LDA predicts that perovskite-phase SrSnO3 ((001) thin film at a biaxial misfit strain of +3%, Pnma symmetry, a ≤ b in pseudocubic notation, single-domain state at 0 K, mechanically clamped) (remark: not checked against measurements) has a ΔD/(ε_0 ΔE) normal to the film between E = ±1 MV/cm of 15.8, an electric-field-induced polarisation normal to the film plane at 1 MV/cm of 1.31 μC cm⁻² and an ESD (1 MV/cm, field normal to film) of 0.64 J/cm³.
LDA predicts that perovskite KTaO3 ((001) film at +2% biaxial strain, space group Amm2, pseudocubic axes a ≤ b, single domain at 0 K and fixed strain) (remark: the same calculation in r2SCAN+rVV10 missed its lab check; the cell is polar, so this may be a frozen ferroelectric's response; the soft mode is very sensitive to the pseudopotentials) has a ΔD/(ε_0 ΔE) normal to the film between E = ±1 MV/cm of 46.2, an electric-field-induced polarisation normal to the film plane at 1 MV/cm of 4.00 μC cm⁻² and an ESD (1 MV/cm, field normal to film) of 2.00 J/cm³.
PBEsol gives perovskite SrZrO3 ((111) film at -2% biaxial strain, space group P21/c, pseudocubic axes a ≤ b ≤ c, single domain at 0 K and fixed strain) (remark: not checked against measurements) a ΔD/(ε_0 ΔE) normal to the film between E = ±1 MV/cm of 36.2, an electric-field-induced polarisation normal to the film plane at 1 MV/cm of 3.12 μC cm⁻² and an ESD (1 MV/cm, field normal to film) of 1.56 J/cm³.
r2SCAN+rVV10 with PBEsol's Born charges and ε∞ gives perovskite-phase YAlO3 (Pnma, relaxed to zero stress, pseudocubic a ≤ b ≤ c, monodomain, T = 0 K, strain held fixed) (remark: not checked against measurements) a secant permittivity along c between ±1 MV/cm of 16.8, a change in c-axis polarization from 0 to 1 MV/cm of 1.40 μC cm⁻² and a stored energy density at 1 MV/cm along the c axis of 0.70 J/cm³.
LDA gives r-TiO2 (rutile phase) (film orientation: (111), strain: 50% of full match to WO2, space group: C2/c, axes: ideal rutile cell with a ≤ b, single domain, temperature: 0 K, fixed strain) (remark: the same calculation in r2SCAN+rVV10 missed its lab check; undoped rutile TiO2 comes out much too soft) a ΔD/(ε_0 ΔE) normal to the film between E = ±1 MV/cm of 154, an electric-field-induced polarisation normal to the film plane at 1 MV/cm of 13.55 μC cm⁻² and an ESD (1 MV/cm, field normal to film) of 6.59 J/cm³.
LDA gives the Ruddlesden-Popper form of Sr4Ti3O10 ((001) film clamped to the lattice of SrMoO3, space group Aea2, the ideal Ruddlesden-Popper cell's axes a ≤ b, single domain at 0 K and fixed strain) (remark: the same calculation in r2SCAN+rVV10 missed its lab check; the cell is polar, so this may be a frozen ferroelectric's response) a ΔD/(ε_0 ΔE) normal to the film between E = ±1 MV/cm of 29.1, an electric-field-induced polarisation normal to the film plane at 1 MV/cm of 2.49 μC cm⁻² and an ESD (1 MV/cm, field normal to film) of 1.24 J/cm³.
r2SCAN+rVV10 with PBEsol's Born charges and ε∞ predicts that perovskite SrTiO3 ((110) film at -0.5% biaxial strain, space group Cm, pseudocubic axes a ≤ b, single domain at 0 K and fixed strain) (remark: this method missed its lab check; functionals disagree on whether it's polar; seems to include a switch that may be irreversible; the cell is polar, so this may be a frozen ferroelectric's response; its symmetry isn't settled; omits the quantum motion that keeps real SrTiO3 non-polar) has a ΔD/(ε_0 ΔE) normal to the film between E = ±1 MV/cm of 260, a field-induced polarization perpendicular to the film at 1 MV/cm, for the stiffer field polarity of 15.38 μC cm⁻² and a dielectric energy storage density under 1 MV/cm perpendicular to the film for the stiffer field sign of 5.45 J/cm³.
r2SCAN+rVV10 with PBEsol's Born charges and ε∞ gives anatase TiO2 co-doped with 1 Sc substituting for Ti and 1 interstitial Li per 8 formula units (lowest-energy configuration found, relaxed to zero stress, space group P1, parent anatase axes with a ≤ b, single domain at 0 K and constant strain) (remark: this method missed its lab check; functionals give different space groups; the cell is polar, so this may be a frozen ferroelectric's response) a b-axis relative permittivity between −1 and +1 MV/cm of 102, an induced polarization along b at 1 MV/cm (stiffer sense) of 7.92 μC cm⁻², an energy stored per unit volume in a 1 MV/cm field along the stiffer of the ±b directions of 3.17 J/cm³, a b-axis polarisation at 1 MV/cm relative to zero field (softer sense) of 9.91 μC cm⁻² and an energy-storage density W at E = 1 MV/cm (E ∥ b, softer polarity) of 3.18 J/cm³.
PBEsol gives Sc-doped rutile TiO2 with 2 Sc replacing Ti and 1 O vacancy per 8 formula units (min-energy config. found, (001) film, -2% biaxial strain, SG Imm2, ideal rutile axes, a ≤ b, monodomain, 0 K, const. strain) (remark: the same calculation in r2SCAN+rVV10 missed its lab check; undoped rutile TiO2 comes out much too soft) a ΔD/(ε_0 ΔE) normal to the film between E = ±1 MV/cm of 44.2, an electric-field-induced polarisation normal to the film plane at 1 MV/cm of 3.83 μC cm⁻² and an ESD (1 MV/cm, field normal to film) of 1.91 J/cm³.
LDA predicts that Al-doped rutile TiO2 with 2 Al replacing Ti and 1 O vacancy per 16 formula units (lowest arrangement found, (100) film at 0% biaxial strain, space group Fmm2, the ideal rutile cell's axes, single domain at 0 K and fixed strain) (remark: the same calculation in r2SCAN+rVV10 missed its lab check; functionals give different space groups; undoped rutile TiO2 comes out much too soft) has a ΔD/(ε_0 ΔE) normal to the film between E = ±1 MV/cm of 76.7, a field-induced polarization perpendicular to the film at 1 MV/cm, for the stiffer field polarity of 6.63 μC cm⁻² and a dielectric energy storage density under 1 MV/cm perpendicular to the film for the stiffer field sign of 3.23 J/cm³.
PBEsol predicts that Ti- and O-deficient CaTiO3 perovskite (1 V_Ti and 2 V_O in 8 formula units) (lowest-energy configuration found, zero stress, space group P1, pseudocubic axes a ≤ b ≤ c, single-domain response at 0 K and constant strain) (remark: the same calculation in r2SCAN+rVV10 missed its lab check; the cell is polar, so this may be a frozen ferroelectric's response; r2SCAN+rVV10 overestimates undoped CaTiO3's permittivity) has a secant permittivity along c between ±1 MV/cm of 75.6, an induced polarization at 1 MV/cm in the stiffer direction along the c axis of 6.03 μC cm⁻², a stored energy per unit volume at 1 MV/cm applied along c in the stiffer sense of 2.80 J/cm³, a field-induced polarization at 1 MV/cm along c (softer field polarity) of 7.19 μC cm⁻² and an energy stored per unit volume at 1 MV/cm with the field along c in the more easily polarised sense of 3.29 J/cm³.
r2SCAN+rVV10 with PBEsol's Born charges and ε∞ gives perovskite SrTiO3 with 4 Ca for Sr in 8 formula units (one quasi-random cell, (001) film at +2% biaxial strain, space group Pm, pseudocubic axes a ≤ b, single domain at 0 K and fixed strain) (remark: this method missed its lab check; the perovskite cell's tilts and polarity may come from its cation order; for one orientation of the dopants; the cell is polar, so this may be a frozen ferroelectric's response; omits the quantum motion that keeps real SrTiO3 non-polar) a ΔD/(ε_0 ΔE) normal to the film between E = ±1 MV/cm of 64.4, an electric-field-induced polarisation normal to the film plane at 1 MV/cm of 5.62 μC cm⁻² and an ESD (1 MV/cm, field normal to film) of 2.81 J/cm³.